DFT results

According to LDA on r2SCAN+rVV10 geometries, a shorted capacitor of wurtzite Al0.67Sc0.33N (0001) on Pt(111) and under W-ended WN(0001) (8 cation planes thick, ordered alloy with zigzag chains of the rarer cation, fcc Pt and NiAs-type WN strained to fit the film, abrupt single-domain model) (remark: not checked against measurements) has a difference between the polarities in the two interfaces' mean electron barrier (polarized up minus down) of 0.12 eV and an energy difference between the polarities (polarized up minus down) of 2.13 J/m².
At the LDA on r2SCAN+rVV10 geometries level, a ferroelectric Pca2_1 HfO2(111) film sandwiched between Ru(0001) electrodes under short-circuit conditions (6 cation planes thick, hcp Ru strained to fit the film, abrupt single-domain model, polarization counted from cubic fluorite, with 1/2 F added for each outermost cation at its top interface) (remark: not checked against measurements) shows a difference between the polarities in the two interfaces' mean electron barrier (polarized up minus down) of -0.24 eV and an energy difference between the polarities (polarized up minus down) of -0.34 J/m².
According to r2SCAN+rVV10, the W(110)/w-Al0.67Sc0.33N(0001)/W(110) capacitor in short circuit (8 cation planes thick, ordered alloy with zigzag chains of the rarer cation, bcc W strained to fit the film, abrupt single-domain model, with 1 N added for each outermost cation at its top interface) (remark: not checked against measurements; an electrode reconstructed) has a difference between the polarities in the two interfaces' mean electron barrier (polarized up minus down) of -0.39 eV, an energy difference between the polarities (polarized up minus down) of -2.38 J/m² and a voltage on the top electrode that makes both polarities equally stable (to first order) of 1.13 V.
According to r2SCAN+rVV10, a ferroelectric Pca2_1 Hf0.5Zr0.5O2(001) film sandwiched between O-terminated IrO2(100) electrodes under short-circuit conditions (8 cation planes thick, ordered alloy, rutile IrO2 strained to fit the film, abrupt single-domain model, polarization counted from cubic fluorite, with 1/2 N added for each outermost cation at its top interface) (remark: not checked against measurements; an electrode reconstructed) has a difference between the polarities in the two interfaces' mean electron barrier (polarized up minus down) of 0.85 eV, an energy difference between the polarities (polarized up minus down) of -0.17 J/m² and a voltage on the top electrode that makes both polarities equally stable (to first order) of 0.21 V.